crystal & symmetry & case & functional & result \\
\hline
Ir$_{3}$B$_{2}$ & Imma, no. 74 & uniaxial strain ∥ [001]: -1% & DFT-r2SCAN & largest Ir–ligand distance in the first coordination shell 2.315 Å; mean transverse strain ε$_{trans}$ 0.284 % \\
Hf$_{2}$TiIrO$_{8}$ & C2/m, no. 12 & biaxially strained by -4.5% in the (001) plane & DFT-r2SCAN & largest Ir–ligand distance in the first coordination shell 2.027 Å; strain along the (001) plane normal 5.760 % \\
CaIrPb$_{2}$ & Cmcm, no. 63 & biaxially strained by +2% in the (001) plane & DFT-r2SCAN & largest Ir–ligand distance in the first coordination shell 3.359 Å; strain along the (001) plane normal -2.652 % \\
PtSn4-type IrSn$_{4}$ & - & biaxially strained by -3.6% in the (010) plane & DFT-r2SCAN & largest Ir–ligand distance in the first coordination shell 2.738 Å; strain along the (010) plane normal 2.740 % \\
Zn$_{5}$Ir$_{6}$Al & Immm, no. 71 & uniaxial strain ∥ [100]: -1% & DFT-r2SCAN & largest Ir–ligand distance in the first coordination shell 2.618 Å; mean transverse strain ε$_{trans}$ 0.313 % \\
MnP-type IrSi & Pnma, no. 62 & biaxially strained by +0.5% in the (001) plane & DFT-r2SCAN & largest Ir–ligand distance in the first coordination shell 2.565 Å; strain along the (001) plane normal -0.417 % \\
IrPtRh$_{4}$Ni$_{2}$Al$_{8}$ & Imm2, no. 44 & uniaxial strain ∥ [001]: -4.5% & DFT-r2SCAN & largest Ir–ligand distance in the first coordination shell 3.184 Å; mean transverse strain ε$_{trans}$ 2.601 % \\
Ru$_{2}$Ir$_{3}$Co & Amm2, no. 38 & - & DFT-PBEsol & largest Ir–ligand distance in the first coordination shell 2.754 Å \\
Ir$_{3}$Fe & Cmcm, no. 63 & biaxially strained by +1% in the (001) plane & DFT-PBEsol & largest Ir–ligand distance in the first coordination shell 2.775 Å; strain along the (001) plane normal -0.738 % \\
IrN2 & P21/c & +0.5% uniaxial strain along [010] & DFT-HSE06 & largest Ir–ligand distance in the first coordination shell 2.120 Å; mean transverse strain ε$_{trans}$ -0.056 % \\
Pd$_4$NiIr & No. 38 & ε$_{biax}$ = -1.5% in the (001) plane & DFT-PBEsol & largest Ir–ligand distance in the first coordination shell 2.723 Å; strain along the (001) plane normal 1.625 % \\
CaMg2Ir & Cmcm & -0.5% biaxial strain in the (001) plane & DFT-r2SCAN & largest Ir–ligand distance in the first coordination shell 3.026 Å; strain along the (001) plane normal 0.406 % \\